Task: estimate the DFT (r2SCAN) result for Pd₂PbBi (Cm).
Answer: Fermi-level DOS projected onto Pd 4d orbitals (per eV per Pd atom) 0.20, Fermi-level DOS projected onto Pb 6s orbitals (per eV per Pb atom) 0.054, Fermi-level DOS projected onto Pb 6p orbitals (per eV per Pb atom) 0.34, Fermi-level DOS projected onto Bi 6s orbitals (per eV per Bi atom) 0.055 and Fermi-level DOS projected onto Bi 6p orbitals (per eV per Bi atom) 0.42

Task: estimate the DFT (r2SCAN) result for TaNbCAs (P63mc).
Answer: Fermi-level DOS projected onto Ta 5d orbitals (per eV per Ta atom) 0.42, Fermi-level DOS projected onto Nb 4d orbitals (per eV per Nb atom) 0.55, Fermi-level DOS projected onto C 2p orbitals (per eV per C atom) 0.075, Fermi-level DOS projected onto As 4s orbitals (per eV per As atom) 0.014 and Fermi-level DOS projected onto As 4p orbitals (per eV per As atom) 0.15

Q: What does DFT (r2SCAN) give for Hf₃B₃C (Cmcm)?
A: The Fermi-level DOS projected onto Hf 5d orbitals (per eV per Hf atom) is 0.43, the Fermi-level DOS projected onto B 2p orbitals (per eV per B atom) is 0.077 and the Fermi-level DOS projected onto C 2p orbitals (per eV per C atom) is 0.11.

Task: estimate the DFT (r2SCAN) result for Zr₅Fe₄Cu (P4/mmm).
Answer: Fermi-level DOS projected onto Zr 4d orbitals (per eV per Zr atom) 0.53, Fermi-level DOS projected onto Fe 3d orbitals (per eV per Fe atom) 0.88 and Fermi-level DOS projected onto Cu 3d orbitals (per eV per Cu atom) 0.14

Task: estimate the DFT (r2SCAN) result for Sc₃Co₈In (P3m1).
Answer: Fermi-level DOS projected onto Sc 3d orbitals (per eV per Sc atom) 0.49, Fermi-level DOS projected onto Co 3d orbitals (per eV per Co atom) 0.94, Fermi-level DOS projected onto In 5s orbitals (per eV per In atom) 0.039 and Fermi-level DOS projected onto In 5p orbitals (per eV per In atom) 0.55

Task: estimate the DFT (r2SCAN) result for Ti₄Ru₃Ir (Pmmm).
Answer: Fermi-level DOS projected onto Ti 3d orbitals (per eV per Ti atom) 0.41, Fermi-level DOS projected onto Ru 4d orbitals (per eV per Ru atom) 0.14 and Fermi-level DOS projected onto Ir 5d orbitals (per eV per Ir atom) 0.49

Task: estimate the DFT (r2SCAN) result for Ag₃InGa₉ (C2/m).
Answer: Fermi-level DOS projected onto Ag 4d orbitals (per eV per Ag atom) 0.062, Fermi-level DOS projected onto In 5s orbitals (per eV per In atom) 0.15, Fermi-level DOS projected onto In 5p orbitals (per eV per In atom) 0.27, Fermi-level DOS projected onto Ga 4s orbitals (per eV per Ga atom) 0.11 and Fermi-level DOS projected onto Ga 4p orbitals (per eV per Ga atom) 0.30

Task: estimate the DFT (r2SCAN) result for La₂MnPd₃Sb₄ (P4̄m2).
Answer: Fermi-level DOS projected onto La 5d orbitals (per eV per La atom) 0.42, Fermi-level DOS projected onto La 4f orbitals (per eV per La atom) 0.058, Fermi-level DOS projected onto Mn 3d orbitals (per eV per Mn atom) 0.27, Fermi-level DOS projected onto Pd 4d orbitals (per eV per Pd atom) 0.19, Fermi-level DOS projected onto Sb 5s orbitals (per eV per Sb atom) 0.036 and Fermi-level DOS projected onto Sb 5p orbitals (per eV per Sb atom) 0.20